Crystal & Space group & Case & Theory & Remark & Result \\
\hline
dissociation of adsorbed CH$_{3}$CH$_{2}$OH into adsorbed CH$_{3}$CHOH and H on CH$_{2}$CHCH$_{2}$-precovered Ru(0001) (2.9 CH$_{2}$CHCH$_{2}$ per nm²) & - & 1.02 nm² cell & rev-vdW-DF2 & - & length of the breaking C-H bond in the transition state 1.51 angstrom; transition-state imaginary-mode wavenumber with immobile slab atoms, sign dropped 924 cm^-1; Q$_{ads}$^TS (Bader, net) -0.17 e; ΔE$_{ZPE}$‡ for the forward reaction -0.15 eV \\
clean MgO(100) slab & - & Al atom (in C2H6Al; bonded to 2 C, and to 2 O and 2 Mg of the surface) of the adsorbed product of the step AlMe3 → AlMe2* + Me*, coverage 0.71 per nm² & PBEsol ΔSCF on r2SCAN+rVV10 geometries & its lab check passed, but had no case like this; its calibration, in a metal, may not carry over; the product may have lower forms & Al 2p3/2 binding energy (referenced to the vacuum level of the adsorbate-free surface, calibrated to one measured line) 77.34 eV \\
(Mg, Hf) co-doped layered hexagonal GaN with 16.7% Mg and 16.7% Hf on the cation sites, layers held flat & - & clamped to the wurtzite phase's (0001) plane at -2% biaxial strain, one quasi-random Ga32Mg8Hf8N48 cell & DFT-LDA & not checked against measurements & energy difference from the wurtzite film, E − E$_{film}$(wurtzite) 459.7 meV per formula unit \\
amorphous Ga-Zn mixed oxide with a molar Ga-to-Zn ratio of 1:2 & - & O atom (bonded to 2 Ga and 1 Zn; 2.89 Å from the defect) at interstitial H (charge +1; as a hydroxyl; nearest metals Zn at 2.5 Å, Zn at 2.5 Å, Zn at 2.5 Å, Zn at 2.8 Å and Zn at 2.8 Å) & r²SCAN & not checked against measurements; a learned potential made the glass; without the cell's charged background, about 0.2 eV higher per unit of positive charge; with the core hole its sign may differ & O 1s BE shift (initial state only) vs. mean O BE of the defect-free film 0.84 eV; change in the atom's initial-state O 1s binding energy on introducing the defect 0.13 eV \\
vapor-phase conversion of ReF$_{6}$ and SiCl$_{4}$ into ReClF$_{5}$ and SiCl$_{3}$F by exchange of ligands & - & - & r2SCAN-D4//ωB97X-D3(BJ) & not checked against measurements; strong spin-orbit coupling is left out & enthalpy of activation at 298 K (doublet pathway, from separated reactants) 115.5 kJ/mol \\
CH$_{3}$NCH$_{2}$/Al-terminated Al$_{3}$Ta(110) with an O precoverage of 8.6 nm⁻² & - & 1.4 nm² cell & rev-vdW-DF2 & the surface itself rearranges; the layer has a lower arrangement that the search missed; the search may have missed a lower arrangement of the layer & net QTAIM charge on the adsorbate -1.54 e; ΔWF on adsorption -0.54 eV; highest harmonic wavenumber of the adsorbate 2988 cm^-1 \\
amorphous In-Ga-Zn-O (In:Ga:Zn = 2:1:2) & - & Zn atom (bonded to 5 O; 2.63 Å from the defect) at interstitial H (charge -1; as a hydroxyl; nearest metals In at 2.6 Å, Zn at 2.6 Å, Zn at 2.6 Å, In at 2.7 Å and In at 2.8 Å) & HSE06 on r2SCAN geometries & such values missed their lab check; a learned potential made the glass; it may ionize in a larger cell; metals trap two of the electrons, and in HSE06 such forms are almost never as stable as charge +1 & QCC C_Q for Zn-67 14.1 MHz \\
Ge(100)-(2×1), with one OH and one H on each dimer, and every OH on the same side of the row & - & band of the Hf-N stretch of N bonded to two C and Hf (mixed with the rock of CH3 bonded to C; the highest in wavenumber of 3 such; one mode per cell) at the reacting site after the step O-H* + Hf(NEtMe)4 → O-Hf(NEtMe)3* + HNEtMe, 1.3 nm² cell & rev-vdW-DF2 & the product may have lower forms & harmonic frequency 556 cm^-1 \\
bare Rh(111) & - & ordered monolayer of the alkyne C12H5F17 (R-C≡CH → RCC* + ½ H2, R = 1H,1H,2H,2H-perfluorodecyl), 3.22 molecules per nm², 2 per cell & rev-vdW-DF2 & this kind of calculation missed its lab check; such changes were mostly too negative & WF shift vs. uncoated substrate 0.06 eV \\
gaseous GeH(NMe2) & - & name: (dimethylamido)hydridogermanium & G0W0@ωB97X-D3(BJ)//ωB97X-D3(BJ) & - & negative of the energy of occupied level 1 relative to vacuum, counted from the highest, degenerate levels grouped 8.8 eV; negative of the energy of occupied level 2 relative to vacuum, counted from the highest, degenerate levels grouped 9.1 eV; negative of the energy of occupied level 3 relative to vacuum, counted from the highest, degenerate levels grouped 11.8 eV; negative of the energy of occupied level 4 relative to vacuum, counted from the highest, degenerate levels grouped 13.3 eV; negative of the energy of occupied level 5 relative to vacuum, counted from the highest, degenerate levels grouped 14.1 eV; negative of the energy of occupied level 6 relative to vacuum, counted from the highest, degenerate levels grouped 14.7 eV \\
bare bixbyite In2O3(111) & - & etch step CH2F2(g) → CH2F (on 1 O) + F (on 2 In) (CH2F2 breaking its C-F bond), 1.78 nm² cell & r2SCAN+rVV10 & not checked against measurements & ΔE$_{ads}$ prior to reaction (< 0 when bound) -0.74 eV; product energy relative to the separated reactants -2.26 eV \\
first transition state of Si-O bond breaking in the wet etching of SiO$_{2}$ by aqueous NH$_{2}$O⁻ (cluster model Si(OSiH$_{3}$)$_{3}$-OH) & - & 3 further explicit waters, etchant at 1 mol/L, associative path; at this point: Si-O forms and H transfer & ωB97M-V/SMD//B3LYP-D4 & - & Si-O Wiberg bond order (bond to the leaving group) 0.78; IAO charge on the central Si atom 1.88 e; IAO charge q(O) of the leaving atom -0.92 e; Wiberg bond order (WBO) of the forming silicon–oxygen bond 0.18 \\
clean AlN(10$\bar{1}$0) slab & - & surface N atom (bonded to 3 Al, and to W of the adsorbate; 0.1 Å above the adsorbate-free surface's top heavy atom; one of 2 alike) beside reacted W(NtBu)2(NMe2)2 (split into C10H24N3W (on Al and N) and C2H6N (on Al)), coverage 0.59 per nm² & PBEsol ΔSCF on r2SCAN+rVV10 geometries & its lab check passed, but had no case like this; other products may be lower & N 1s binding energy (referenced to the vacuum level of the adsorbate-free surface, calibrated to one measured line) 401.55 eV; ΔBE(N 1s) vs. the substrate peak 0.20 eV \\
C & Fd-3m & Mg on C's site next to Si on C's site, charge +1, spin 1/2, about Cs symmetry, nucleus: C with 3 C at 1.52 to 1.53 Å and 1 Si at 1.82 Å, 4.18 Å from the atom with the most spin & r2SCAN on HSE06 geometries & probably depends on the cell's size & spin-up minus spin-down electron count in the atom's Voronoi cell 0.070 electrons \\
amorphous In-Ga-Zn oxide (In:Ga:Zn = 2:3:1) & - & O atom (neighbours Ga at 1.94 Å (which has 5 O), Ga at 1.95 Å (5 O), Ga at 2.15 Å (5 O), In at 2.18 Å (5 O); 2.49 Å from the defect) at an O vacancy (charge 0; the missing O was bonded to 1 In and 2 Ga; nearest metals Ga at 1.5 Å, Ga at 1.5 Å, In at 2.3 Å, Ga at 2.7 Å and Ga at 3.5 Å), 1 eV broadening, energy scale calibrated to ZnO's measured peak & r2SCAN with half a core hole & such values missed their lab check; a learned potential made the glass & onset energy of the oxygen K-edge NEXAFS spectrum at the 0.25 Mb level 532.09 eV; O K-edge XAS centroid (528–548 eV) 539.16 eV; 1st peak energy in O K-XANES (of 2 peaks) 535.3 eV; energy position of oxygen K-edge XANES peak 2 of 2 540.9 eV \\
amorphous hydrogenated silicon carbide (a-SiC:H) containing 42 at.% hydrogen (Si$_{40}$C$_{44}$H$_{60}$ model) & - & reaction Si-C + HCl → Si-Cl + H-C of one molecule with one Si-C bond, at one 1.92 Å bond picked as typical, with the attacked Si bonded to 4 C, and the leaving C to 2 H and 2 Si at angles of 103°, 109° and 120° to the bond & rev-vdW-DF2 on r2SCAN+rVV10 geometries & the same calculation in r2SCAN+rVV10 missed its lab check on reaction energies; the glass is a bond-switching model & reaction energy relative to the gas-phase molecule and the pristine glass (negative = exothermic) 1.68 eV \\
rutile TiO2 & P42/mnm & Pd on Ti's site, charge -2, spin 1, about D2h symmetry, nucleus: Ti with 6 O at 1.86 to 2.01 Å, 2.93 Å from the atom with the most spin, mean of 2 alike & r2SCAN on HSE06 geometries & not checked against measurements & e²qQ/h of ⁴⁷Ti 25.7 MHz \\
GaF3(01-12) at its fivefold site & - & ligand transfer F* + SiCl(CH3)3 → Cl* + SiF(CH3)3, which hands Cl to a top Ga atom (originally bonded to 5 F), 2.01 nm² cell & HSE06-D3(BJ)//r2SCAN+rVV10 & not checked against measurements; the ligand ends on another atom & ΔE$_{r}$ from isolated reactants to desorbed products -0.61 eV; energy change on desorption of the gaseous product 0.77 eV \\
C49-TiSi$_{2}$(021), Si termination, with O in a subsurface interstitial site & - & axes a < c < b, the most weakly bound atom of an adsorbed layer of 4.9 O atoms/nm² (4 per cell), with the others left on the surface, most stable site up to 2.37 Å deep & rev-vdW-DF2 & the real surface would probably be partly covered by its own adatoms & O height above the topmost atoms of the clean surface -1.87 angstrom; shortest O–Si distance 1.74 angstrom; shortest O–Ti distance 2.00 angstrom; d(O–O) to the nearest other atom of the adlayer 2.69 angstrom; O Bader charge -1.61 e \\
wurtzite BeO & - & (B$_{\mathrm{Be}}$–B$_{\mathrm{Be}}$) defect complex, charge -2, C1 symmetry, local vibrational mode: the highest of 2, shared by the defect's B and B & PBEsol at r2SCAN's lattice & its lab check passed, but had no case like this & harmonic vibrational frequency 1382 cm^-1 \\
gas-phase dissociative ionization e⁻ + As(SMe)3 → As(SMe)2⁺ + SMe + 2 e⁻ & - & - & B2GP-PLYP-D3(BJ)//ωB97X-D3(BJ) & not checked against measurements & reaction threshold energy from thermochemistry at 0 K 9.19 eV \\
corundum (Al$_{2}$O$_{3}$) & - & (Mg$_{\mathrm{Al}}$–Y$_{\mathrm{Al}}$) defect complex, charge 0, spin 1/2, about C1 symmetry, nucleus: Mg with 6 O at 1.90 to 2.30 Å, part of the defect, 2.3 Å from the atom with the most spin & PBEsol on HSE06 geometries & the isotropic part lacks core polarization & isotropic hyperfine constant a(²⁵Mg) 1.69 MHz; anisotropic ²⁵Mg hyperfine coupling constant b (A∥ = a + 2b) -0.18 MHz \\
V$_{2}$AlC & P6$_{3}$/mmc & vacancy-assisted Y migration, on Al's site, paired with a vacancy of Al & PBEsol on r2SCAN geometries & not checked against measurements; the host rearranges differently round the pair and the lone vacancy; in the lowest pair an atom of V has filled the Al vacancy and left its own site empty & impurity–vacancy binding energy (positive if attractive) 0.13 eV \\
amorphous In-Ga-Zn-O (In:Ga:Zn = 3:2:1) & - & In atom (bonded to 5 O at 2.08 to 2.20 Å), defect-free, quenched sample 4 & r2SCAN with semicore states & such values missed their lab check, which had only other elements; a learned potential made the glass & ¹¹⁵In quadrupolar coupling constant C_Q 174 MHz \\
clean p(2×2)-reconstructed Si$_{0.5}$Ge$_{0.5}$(100) surface with asymmetric dimers & - & C atom (in C8H13Pt; bonded to 3 C) of reacted Pt(MeCp)Me3 (split into C8H13Pt (on Ge and Si) and CH3 (on Si)), coverage 0.82 per nm² & r2SCAN ΔSCF on r2SCAN+rVV10 geometries & not checked against measurements; one random arrangement of the alloy; other products may be lower; less sure, as electrons probably drifted into a level that the hole pulls down & core-level C 1s binding-energy shift (relative to C bonded to 3 C and Pt in gaseous Pt(MeCp)Me3) -0.91 eV; final-state (screening) part of the C 1s shift (relative to C bonded to 3 C and Pt in gaseous Pt(MeCp)Me3) -2.03 eV \\
(CH3)2NNH2(ads) → N(CH3)2(ads) + NH2(ads) on Mo(110) at an acac precoverage of 2.3 nm⁻² & - & 1.75 nm² cell, acac: acetylacetonate & harmonic transition-state theory on optB88-vdW//rev-vdW-DF2 & the same calculation in rev-vdW-DF2 missed its lab check on clean surfaces' barriers; the layer has a lower arrangement that the search missed; any barrier to entering the layer is left out; may be too fast, as any rise to the separated fragments isn't counted & log10 of the reactive sticking coefficient at 300 °C, neglecting site blocking by the layer 0.0 \\
α-MoO3 & Pnma & B on Mo's site & r2SCAN+rVV10 with HSE06 band edges & a further charge may be stable & highest stable defect charge state 2 e; minimum stable charge state -3 e \\
180° polarization domain wall on the (010) plane of orthorhombic ZrO$_{2}$ (space group No. 29, Pca2_1) & - & with the tetragonal pattern reversed and the polar layers in register, which is locally Pbca, at -1% biaxial strain across the polar axis & HSE06 on r2SCAN+rVV10 geometries & not checked against measurements & E$_{DW}$ -25.8 mJ/m² \\
wurtzite ZnO & P6$_{3}$mc & Os$_{\mathrm{Zn}}$ center, net spin 1 μB at charge +3 and 0 μB at charge +2 & HSE & - & (2+/3+) CTL above the VBM 0.98 eV; (2+/3+) CTL below the CBM 1.56 eV \\
the reaction RuF5* → RuF4* + F* on Al-terminated RuAl(100) precovered with 14.9 Al per nm² & - & 1.07 nm² cell & RPBE//rev-vdW-DF2 & the surface itself rearranges; the layer is metastable; further bonds break past the saddle; the top lies below the separated reactants or products & E$_{TS}$ − E(gas-phase reactant) -6.16 eV; transition-state energy relative to that on the clean surface, both referenced to the gas phase 1.05 eV \\
monoclinic HfO$_{2}$($\bar{1}$11) ALD starting surface with 2.3 terminal hydroxyls and 2.3 bridging hydroxyls (OH) per nm² & - & reaction O-AlMe(OiPr)* + H2O → O-Al(OH)(OiPr)* + CH4 (co-reactant's ligand exchange; following O-H* + AlMe2(OiPr) → O-AlMe(OiPr)* + CH4; the grafted Al is bonded to one O and one OH of the surface), 1.31 nm² cell & ωB97M-V//r2SCAN+rVV10 & r2SCAN+rVV10 missed its lab check on barriers; a higher saddle may lie on the way; the barrier may be largely the molecule's release from another site & E$_{a}$ (relative to the adsorbed state) 1.95 eV; ΔE$_{TS}$ with reactants at infinite separation as reference 0.56 eV; backward barrier from the adsorbed products 2.28 eV \\
amorphous In-Ga-Zn oxide (In:Ga:Zn = 4:1:1) & - & O atom (bonded to 3 In; 2.29 Å from the defect) at an O vacancy with one H 2.9 Å away (charge -1; as H on metal; the missing O was bonded to 3 In and 1 Zn; the metals nearest to the vacant site are In at 1.9 Å, In at 2.1 Å, Zn at 2.2 Å, In at 2.2 Å and In at 3.6 Å) & LAK on r2SCAN geometries & such values missed their lab check; a learned potential made the glass; it may ionize in a larger cell; metals trap two of the electrons, and in HSE06 such forms are almost never as stable as charge +1 & ¹⁷O QCC (C_Q) 3.37 MHz \\